According to r2SCAN+rVV10, a film of SrCaSi (100) [Pnma] on P (010) [Cmce] has a work of separation W$_{sep}$ of 0.87 J/m^2, a shortest distance across the interface of 2.93 Å and an interface dipole potential of -2.06 eV.

According to r2SCAN+rVV10, a film of InSe (0001) [R3m] on AlAs (111)A [F$\bar{4}$3m] has a work of separation W$_{sep}$ of 0.41 J/m^2, a shortest distance across the interface of 2.84 Å and an interface dipole potential of -0.46 eV.

At the r2SCAN+rVV10 level, a film of SmSI (0001) [R$\bar{3}$m] on SnO$_2$ (100) [P4$_2$/mnm] shows a work of separation W$_{sep}$ of 0.19 J/m^2, a shortest distance across the interface of 3.17 Å and an interface dipole potential of -0.27 eV.

According to r2SCAN+rVV10, I41/a ZrGeO4(001) on Pnna GeAsSe(001) has a work of separation W$_{sep}$ of 0.49 J/m^2, a shortest distance across the interface of 2.99 Å and an interface dipole potential of 0.74 eV.

At the r2SCAN+rVV10 level, bilayer CuC$_3$NH$_4$I shows an ideal work of separation of 0.223 J/m^2, a tangential stiffness of 15.3 GPa/nm and a gap between the layers' outermost nuclei of 1.543 Å.

According to r2SCAN+rVV10, a film of Pt$_3$Ge (101) [I4/mcm] on LiZn (111) [Fd$\bar{3}$m] has a work of separation W$_{sep}$ of 2.87 J/m^2, a shortest distance across the interface of 2.37 Å and a CPD of 2.29 eV.

According to r2SCAN+rVV10, a film of Pd$_3$Te$_2$ (010) [Cmcm] on ZnSiAs$_2$ (100) [I$\bar{4}$2d] (remark: this method failed a lab check: work of separation) has a work of separation W$_{sep}$ of 1.40 J/m^2.

According to r2SCAN+rVV10, a film of Si (110) [Fd$\bar{3}$m] on SiGe (110) [F$\bar{4}$3m], coincidence cell 2 has an ideal work of separation of 2.65 J/m^2, a minimum film–substrate interatomic distance of 2.37 Å and an interface dipole energy of 0.09 eV.

According to r2SCAN+rVV10, an Ir (001)/rock salt-structured TiN (110) stack has a work of separation W$_{sep}$ of 4.24 J/m^2, a work of adhesion W$_{ad}$ (at most 2γ_metal) of 4.24 J/m^2, a contact angle θ of 79 ° and a metal–substrate distance of 2.00 Å.

According to r2SCAN+rVV10, P4/mbm Hf3Ge2(100) on P4/nmm PrOI(001) (remark: this method failed a lab check: work of separation) has a work of separation W$_{sep}$ of 0.46 J/m^2.

According to r2SCAN+rVV10, Fm-3m Au(111) on Pnma Ni2Si(001) has a work of separation W$_{sep}$ of 2.72 J/m^2, a shortest distance across the interface of 2.49 Å and a CPD of 0.76 eV.

According to r2SCAN+rVV10, a film of Sb$_2$Se$_3$ (101) [Pnma] on Ba$_2$ZrO$_4$ (001) [I4/mmm] has a work of separation W$_{sep}$ of 0.30 J/m^2, a shortest distance across the interface of 2.94 Å and an interface dipole potential of 1.10 eV.

At the r2SCAN+rVV10 level, a film of Ni$_2$B (101) [I4/mcm] on In (001) [I4/mmm] shows a work of separation W$_{sep}$ of 2.70 J/m^2, a shortest distance across the interface of 2.43 Å and a CPD of 0.92 eV.

Measurements on Fe on ZrO2 find a work of adhesion of 1.37 J/m² (liquid metal, in Ar + H2, sessile drop contact angle). At the r2SCAN+rVV10 level, a Fe (110)/ZrO$_2$ (210) (polar orthorhombic hafnia type) stack (remark: this method failed a lab check: a work of adhesion's change between two substrates) shows a work of separation W$_{sep}$ of 1.73 J/m^2, a work of adhesion W$_{ad}$ (at most 2γ_metal) of 1.73 J/m^2 and a contact angle θ of 113 °.

According to r2SCAN+rVV10, Pm-3m RbAu(110) on P3121 BeF2(10-11) has a work of separation W$_{sep}$ of 0.63 J/m^2, a shortest distance across the interface of 2.30 Å and an interface dipole potential of -1.52 eV.

According to r2SCAN+rVV10, a film of TaS$_2$ (0001) [P6$_3$/mmc] on Sb$_2$Te (0001) [P$\bar{3}$m1] has a work of separation W$_{sep}$ of 0.43 J/m^2, a shortest distance across the interface of 3.11 Å and a CPD of 1.75 eV.

According to r2SCAN+rVV10, a film of Tc (10$\bar{1}$1) [P6$_3$/mmc] on Cu$_3$PSe$_4$ (010) [Pmn2$_1$] (remark: this method failed a lab check: work of separation) has a work of separation W$_{sep}$ of 3.27 J/m^2.

At the r2SCAN+rVV10 level, a film of AuZn (111) [Pm$\bar{3}$m] on Cr$_2$O$_3$ (0001) [R$\bar{3}$c] (remark: this method failed a lab check: work of separation) shows a work of separation W$_{sep}$ of 1.28 J/m^2.

According to r2SCAN+rVV10, a Nb (110)/FeB-structured ZrSi (210) stack (remark: this method failed its lab check) has a work of separation W$_{sep}$ of 3.56 J/m^2, a work of adhesion W$_{ad}$ (at most 2γ_metal) of 3.56 J/m^2 and a contact angle θ of 64 °.

At the r2SCAN+rVV10 level, P4/mmm TiAl(101) on P63/mmc InGaO3(0001) (remark: this method failed a lab check: work of separation) shows a work of separation W$_{sep}$ of 3.22 J/m^2.

According to r2SCAN+rVV10, CuPd(110) on C(0001) (graphite structure) (remark: this method failed its lab check) has a work of separation W$_{sep}$ of 0.57 J/m^2, a work of adhesion W$_{ad}$ (at most 2γ_metal) of 0.57 J/m^2 and a contact angle θ of 135 °.

At the r2SCAN+rVV10 level, a film of AlAs (110) [F$\bar{4}$3m] on FeSi (110) [P2$_1$3] shows a work of separation W$_{sep}$ of 1.87 J/m^2, a shortest distance across the interface of 2.30 Å and an interface dipole potential of -0.96 eV.

According to r2SCAN+rVV10, Cmcm Pd3Te2(010) on Fm-3m Rh(110) has a work of separation W$_{sep}$ of 3.47 J/m^2, a shortest distance across the interface of 2.71 Å and a CPD of 0.12 eV.

According to r2SCAN+rVV10, Cr(110) on SrO-ended SrTiO3(001) (cubic perovskite structure) (remark: this method failed a lab check: a work of adhesion's change between two substrates) has a work of separation W$_{sep}$ of 1.01 J/m^2, a work of adhesion W$_{ad}$ (at most 2γ_metal) of 1.01 J/m^2 and a contact angle θ of 133 °.

According to r2SCAN+rVV10, Im-3m Ta(111) on P-3m1 CaMg2N2(0001) (remark: this method failed a lab check: work of separation) has a work of separation W$_{sep}$ of 2.45 J/m^2.

At the r2SCAN+rVV10 level, a film of HfS$_2$ (0001) [P$\bar{3}$m1] on BaPdS$_2$ (110) [Cmcm] shows a work of separation W$_{sep}$ of 0.39 J/m^2, a shortest distance across the interface of 3.36 Å and an interface dipole potential of 1.57 eV.

At the r2SCAN+rVV10 level, P-3m1 SrMg2Sb2(0001) on I4/mmm Ba2SnO4(001) shows a work of separation W$_{sep}$ of 1.01 J/m^2, a shortest distance across the interface of 1.96 Å and an interface dipole potential of 2.69 eV.

According to r2SCAN+rVV10, I41/a CaMoO4(001) on P63mc CdSe(11-20) has a work of separation W$_{sep}$ of 0.51 J/m^2, a shortest distance across the interface of 2.39 Å and an interface dipole potential of -0.39 eV.

At the r2SCAN+rVV10 level, a film of CsPbF$_3$ (100) [Pm$\bar{3}$m] on SrSe (100) [Fm$\bar{3}$m] shows a work of separation W$_{sep}$ of 0.57 J/m^2, a shortest distance across the interface of 2.44 Å and an interface dipole potential of -1.57 eV.

At the r2SCAN+rVV10 level, an Os (0001)/niobium monoxide-structured NbO (110) stack shows a work of separation W$_{sep}$ of 3.94 J/m^2, a work of adhesion W$_{ad}$ (at most 2γ_metal) of 3.94 J/m^2, a contact angle θ of 85 ° and a metal–substrate distance of 1.96 Å.

At the r2SCAN+rVV10 level, a film of BeO (11$\bar{2}$0) [P6$_3$mc] on SiC (110) [F$\bar{4}$3m] shows a work of separation W$_{sep}$ of 1.39 J/m^2, a shortest distance across the interface of 1.70 Å and an interface dipole potential of -1.41 eV.

At the r2SCAN+rVV10 level, P63/mmc BaNiO3(10-10) on R-3 NaBiO3(0001) shows a work of separation W$_{sep}$ of 0.95 J/m^2, a shortest distance across the interface of 2.21 Å and an interface dipole potential of -0.36 eV.